First-principles data

| crystal | space group | case | functional | result |
|---|---|---|---|---|
| monoclinic V2OH2F2 | C2/c | +1.2% shear, axes [010] and [001] | MACE-MPA-0 (machine-learned potential) | strain energy per atom -0.024 meV atom⁻¹; shear stress 0.324 GPa |
| monoclinic PdSnTeSe3 | P2_1 | [010] axis strained uniaxially by +1% | r²SCAN | strain energy per atom 0.553 meV atom⁻¹; uniaxial stress σ (positive in tension) 0.625 GPa |
| orthorhombic BeSiN2 | Pna21 | -2.4% uniaxial strain along [010] | GGA-PBEsol | strain energy per atom 6.836 meV atom⁻¹; uniaxial stress σ (positive in tension) -10.96 GPa |
| In5P2As3 | I-4m2 | +1.6% biaxial strain in the (110) plane, other dimensions held | GGA-PBEsol | strain energy per atom 5.369 meV atom⁻¹; average in-plane stress (σ_xx + σ_yy)/2 (tensile > 0) 1.949 GPa |
| orthorhombic SrCu2O3 | Pmmn | -3% uniaxial deformation along [001], cell otherwise fixed | PET-OMat-S (machine-learned potential) | strain energy per atom 4.035 meV atom⁻¹; uniaxial stress σ (positive in tension) -3.195 GPa |
| monoclinic Rh3Ni7 | C2/m | under biaxial strain of +2% in the (100) plane, other dimensions fixed | MACE-MPA-0 (machine-learned potential) | strain energy per atom 13.86 meV atom⁻¹; average in-plane stress (σ_xx + σ_yy)/2 (tensile > 0) 8.696 GPa |
| orthorhombic SnTe | Pnma | (100)-plane biaxial strain: +1.6% | rev-vdW-DF2 | strain energy per atom 3.579 meV atom⁻¹; average in-plane stress (σ_xx + σ_yy)/2 (tensile > 0) 1.111 GPa |
| cubic Li2PtH6 | Fm-3m | +2% uniaxial deformation along [110], cell otherwise fixed | r²SCAN | strain energy per atom 0.548 meV atom⁻¹; uniaxial stress σ (positive in tension) 1.381 GPa |